Calculated properties

With DFT (r2SCAN), we obtain for MnCo5Ga6 (space group Immm) a Drude plasma frequency of 2.82 eV, a root-mean-square Fermi velocity of 3.53 ×10⁵ m/s, a λ × ρ0 of 24.2 ×10⁻¹⁶ Ω m², an ωp,min of 1.50 eV, a maximum plasma frequency of 3.99 eV and a ρ0λ along the best axis of 12.9 ×10⁻¹⁶ Ω m². Calculations on Ga₆Co₅ (space group Immm, orthorhombic) with r²SCAN+SOC yield a magnetocrystalline anisotropy K of 0.49 MJ/m³ and a magnetocrystalline energy of 0.083 meV per magnetic atom.